Calculated properties

- wurtzite AlN [P63mc], Be on Al's site, net spin 1 μB at charge 0 and 0 μB at charge -1: DD-r²SCAN trap level E_t − E_v (0/1−) 1.58 eV, trap depth E_c − E_t (0/1−) 5.07 eV
- low quartz (silica), complex of F at the O position and Sn at the Si position, net spin 0 μB at charge +1 and 1 μB at charge 0, in a metastable form at charge +1: hybrid DFT (HSE06) (remark: it has rearranged away from the named sites) trap level E_t − E_v (1+/0) 3.79 eV, trap depth E_c − E_t (1+/0) 4.03 eV